r2SCAN predicts that CuPt-ordered GaAs0.5Sb0.5 (space group R3m, rhombohedral) (+3% biaxial strain in the (0001) plane) has a lattice constant a of 4.303 Å, a lattice constant c of 20.22 Å, a density of 5.164 g/cm³, a mean distance to the nearest neighbour of 2.537 Å, a shortest distance from As to its first shell of neighbours of 2.460 Å and a longest distance from As to its first shell of neighbours of 2.589 Å.
r2SCAN+rVV10 predicts that trigonal ordered Hf0.5Ti0.5SeTe (space group P3m1, trigonal) (+2% biaxial strain in the (0001) plane) has a lattice constant a of 3.843 Å, a lattice constant c of 12.79 Å, a density of 6.491 g/cm³, a mean distance to the nearest neighbour of 2.696 Å, a shortest distance from Te to its first shell of neighbours of 2.826 Å and a longest distance from Te to its first shell of neighbours of 2.881 Å.
r2SCAN gives Hf3TiRh2 (space group P4mm) (-0.75% biaxial strain in the (001) plane) a lattice constant a of 3.173 Å, a lattice constant c of 10.52 Å, a density of 12.38 g/cm³, a mean distance to the nearest neighbour of 2.774 Å, a shortest distance from Ti to its first shell of neighbours of 2.706 Å and a longest distance from Ti to its first shell of neighbours of 3.530 Å.
r2SCAN gives monoclinic ordered Ge0.25Si0.75 (space group Cc, monoclinic) (+1.5% uniaxial strain along [100]) a lattice constant a of 9.635 Å, a lattice constant b of 6.701 Å, a lattice constant c of 6.759 Å, a density of 3.404 g/cm³, a mean distance to the nearest neighbour of 2.345 Å and a shortest distance from Si to its first shell of neighbours of 2.317 Å.
r2SCAN predicts that trigonal rubidium hexachlorotitanate (Rb2TiCl6) (space group P-3m1, trigonal) has a lattice constant a of 6.978 Å, a lattice constant c of 5.858 Å, a density of 2.900 g/cm³ and a mean distance to the nearest neighbour of 2.605 Å. Experiment gives Rb2TiCl6 (Fm-3m) a density of 2.92 g/cm³ (298 K).
r2SCAN gives B2 IrAl (space group Pm-3m) a lattice constant a of 2.993 Å, a density of 13.58 g/cm³, a mean distance to the nearest neighbour of 2.592 Å, a shortest distance from Al to its first shell of neighbours of 2.592 Å and a longest distance from Al to its first shell of neighbours of 2.592 Å. As measured, IrAl (Pm-3m) has a = 2.987 Å (B2, Ir-rich, nominal 49 at.% Al, powder metallurgy alloy, XRD) and a density of 13.709 g/cm³ (X-ray).
r2SCAN gives tetragonal WPtAg (space group P4/nmm, tetragonal) (+2.4% biaxial strain in the (001) plane) a lattice constant a of 2.855 Å, a lattice constant c of 12.06 Å, a density of 16.45 g/cm³, a mean distance to the nearest neighbour of 2.760 Å, a shortest distance from Pt to its first shell of neighbours of 2.712 Å and a longest distance from Pt to its first shell of neighbours of 2.921 Å.
HSE06 predicts that trigonal Mg3Cd3Se5Te (space group P3m1, trigonal) (-0.8% uniaxial strain along [0001]) has a lattice constant a of 4.350 Å, a lattice constant c of 20.93 Å, a density of 4.514 g/cm³, a mean distance to the nearest neighbour of 2.619 Å, a shortest distance from Se to its first shell of neighbours of 2.572 Å and a longest distance from Se to its first shell of neighbours of 2.660 Å.
r2SCAN gives tetragonal ordered Mg0.75Zn0.25O (space group P4/nmm, tetragonal) a lattice constant a of 2.984 Å, a lattice constant c of 16.86 Å, a density of 4.476 g/cm³, a mean distance to the nearest neighbour of 2.098 Å, a shortest distance from O to its first shell of neighbours of 2.084 Å and a longest distance from O to its first shell of neighbours of 2.138 Å.
r2SCAN gives tetragonal Cs2Rb2OIBr (space group I4mm, tetragonal) a lattice constant a of 5.600 Å, a lattice constant c of 18.50 Å, a density of 3.775 g/cm³ and a mean distance to the nearest neighbour of 3.048 Å.
r2SCAN gives cubic MnIrCoPb (space group F-43m, cubic) (at 12 GPa) a lattice constant a of 6.151 Å, a density of 14.65 g/cm³, a mean distance to the nearest neighbour of 2.663 Å and a mean distance from the Pb site to its 8 nearest neighbours of 2.663 Å.
PBEsol predicts that rhombohedral ordered Mg0.5Cd0.25Zn0.25O (space group R3m, rhombohedral) (+1% uniaxial strain along [0001]) has a lattice constant a of 3.057 Å, a lattice constant c of 30.81 Å, a density of 5.800 g/cm³, a mean distance to the nearest neighbour of 2.152 Å, a shortest distance from O to its first shell of neighbours of 2.113 Å and a longest distance from O to its first shell of neighbours of 2.333 Å.